First-principles data

At the HSE06 level, a C dangling bond (backed by three Si) near the interface of Al2O3 on 4H-SiC(0001) (1.0 Å into the 4H-SiC from interface 2, the C face, (000-1), of 4H-SiC against Al2O3) (remark: one site in one model) shows a net spin magnetic moment in charge state 0 of 1 Bohr magnetons, a nearest-neighbor distance of the C atom, to Si, charge state 0 of 1.845 Å, an IAO charge on the carbon atom (q = 0) of -0.82 e and a largest local magnetic moment by Hirshfeld analysis, on C, charge state 0 of 0.58 Bohr magnetons.
According to PBEsol ΔSCF on r²SCAN+rVV10 geometries, a C atom (in a molecule with no bond to the surface; bonded to 3 H and Si; one of 3 alike) of intact adsorbed SiMe3Cl on a-SiO$_2$ with OH coverage of 4.1 nm⁻² (coverage = 0.69/nm2) (remark: not checked against measurements; one small patch, and a learned potential made the glass; the surface is metastable, as it has a lower form) has a C 1s binding energy minus that of C bonded to 3 H and one Si in Si(CH3)3Cl gas of -0.72 eV.
According to HISS + transition-state theory with a kT/h prefactor, an O vacancy near the interface of amorphous Al$_2$O$_3$ on bixbyite In$_2$O$_3$(001) (2.4 Å into the bixbyite In2O3 from interface 1, total charge +2, reaction: H in the O vacancy + H on a nearby anion → the vacancy + H2) (remark: one path at one site in one model; the reactants have a lower arrangement; not checked against measurements) has a log10(k$_{forward}$ [s⁻¹]), ZPE included, at 125 °C of 3.6 and a log10(k$_{forward}$ [s⁻¹]), ZPE included, at 400 °C of 7.7.
At the r²SCAN+rVV10//rev-vdW-DF2 level, the dissociation of Ta(NH)I$_2$* into TaNI$_2$* and H* on N-terminated ε-TaN(10$\bar{1}$1) (remark: the same calculation in rev-vdW-DF2 missed its lab check) shows an energy barrier for the surface reaction from the adsorbed initial state of 1.08 eV.
According to r²SCAN on HSE06 geometries, interstitial C next to interstitial C in C (space group Fd-3m) (charge -1, spin 1/2, about C1 symmetry, nucleus: C with 3 C at 1.49 to 1.54 Å, with the most spin) has a spin density integrated over the atom's Voronoi cell of 0.325 electrons.
According to DD-PBE0, one added water molecule (whole or as two hydroxyls) in amorphous Ga-Zn oxide (Ga:Zn = 1:2) (at a site beside a void where it rests at charge 0 as two hydroxyls, with O bonded to Ga at 1.92 Å, Zn at 2.13 Å, Zn at 2.16 Å, and O bonded to Ga at 1.86 Å, Zn at 2.16 Å) (remark: a learned potential made the glass; not checked against measurements, and a related check on crystals missed; one site in one model) has an E(2 OH) − E(intact molecule) of -0.14 eV.
At the PBE0-D3(BJ)/SMD//B3LYP-D4 with 12 explicit outer waters level, the reaction [Fe(H$_2$O)$_6$]²⁺ + C$_2$H$_6$O$_7$P$_2$²⁻ ⇌ [Fe(C$_2$H$_6$O$_7$P$_2$)(H$_2$O)$_4$] + 2 H$_2$O in aqueous solution (ligand, in any protonation state: 1-hydroxyethane-1,1-diphosphonate) (remark: the same calculation in ωB97M-V/SMD missed its lab check; the method's mean absolute error on like measurements is 2.2 log units) shows a lg K for complex formation at 25 °C of 8.2.
According to ωB97M-V//ωB97X-D3(BJ), the gas-phase dissociation YH(vinyl)2⁺ (rearranged) → YH(vinyl) + C2H3⁺ (remark: not checked against measurements) has a ΔE of dissociation at 0 K of 6.51 eV.
At the HSE06 level, an N vacancy near the interface of Si3N4 on Si(111) (2.9 Å into the amorphous Si3N4 from interface 2, at a site bonded to 3 Si) (remark: one site in one model) shows a net spin magnetic moment in charge state -1 of 0.00 Bohr magnetons and a d(Si–Si), shortest across the vacancy in the -1 charge state of 2.30 Å.
At the r²SCAN molecular dynamics level, one impact of a neutral 25 eV Ar atom on initially clean Si(100)-p(2×2) buckled-dimer surface with Cl at a coverage of 10.2 × 10¹⁴ cm⁻² (incident along the normal, aimed at a point 0.1 Å from the middle of the widest gap between the top atoms, on a line that passes 0.29 Å from Cl 1.1 Å below the top and 0.60 Å from Si 3.0 Å below the top, slab at 0 K) (remark: not checked against measurements; one trajectory, not a mean) shows a kinetic energy of the scattered Ar of 0.60 eV, a kinetic energy of reflected argon normalised to its impact energy (E/E$_0$) of 2.4 %, an exit angle of the scattered Ar from the surface normal of 40 degrees and an angle between the incident and final velocities of the scattered Ar of 140 degrees.
According to r²SCAN-D4//ωB97X-D3(BJ), the gas-phase electron-impact dissociative ionization e + Se(CF$_3$)$_2$ → Se(CF$_3$)⁺ + CF$_3$ + 2e (remark: not checked against measurements) has a thermochemical threshold E$_{th}$(0 K) of 12.45 eV.
At the rev-vdW-DF2 level, CH$_3$CHCH$_2$ on Si-terminated tetragonal MoSi$_2$(112) (remark: this method missed its lab check on binding energies) shows a free energy of adsorption with harmonic vibrational contributions at 200 °C and 10 Pa of 0.10 eV, a free energy of adsorption with harmonic vibrational contributions at 300 °C and 10 Pa of 0.37 eV and a free energy of adsorption with harmonic vibrational contributions at 400 °C and 10 Pa of 0.65 eV.
According to rev-vdW-DF2 on r²SCAN+rVV10 geometries, one N2 molecule in amorphous HfO2 (at one cell's lowest site, centred 1.79 Å from the nearest atom of the undisturbed glass, closest contact N to O 2.26 Å) (remark: not checked against measurements; a learned potential made the glass; bonds of the glass change; for the intact gas, which may also react with the glass) has a solution energy E$_{sol}$ (gas-phase reference, negative = bound) of 2.15 eV.
At the r2SCAN level, an O vacancy holding one H in amorphous In-Ga-Zn oxide (In:Ga:Zn = 2:1:3) (charge 0, with H bonded to Zn at 1.66 Å, In at 1.79 Å, and 2.62 Å from the nearest O) (remark: a learned potential made the glass) shows a Bader charge of H of -0.42 e.
According to rev-vdW-DF2, the reaction NH2NH* → NH2* + NH* on Ir(211) (remark: this method missed its lab check) has an energy barrier for the surface reaction from the adsorbed initial state of 0.67 eV.
According to PBEsol, polar orthorhombic (Pca21) Hf0.5Zr0.5O2 with Ba on 3.12% of the cation sites and compensating vacancies on 1.56% of the O sites (stress-free, one quasi-random Zr16Hf15BaO63 cell, uniform polarization reversal through the tetragonal structure) (remark: the same calculation in r2SCAN+rVV10 missed its lab check; real films switch at far lower fields) has a theoretical intrinsic coercivity from the steepest slope of the polarization-reversal path, forward of 11.4 MV/cm and an ideal coercive field from the steepest point of the switching energy profile, backward of 6.1 MV/cm.